Computed values

* BaAl2TeBr6 (P1): r2SCAN+rVV10 ρ 3.81 g/cm³, atomisation energy per atom 3.61 eV atom⁻¹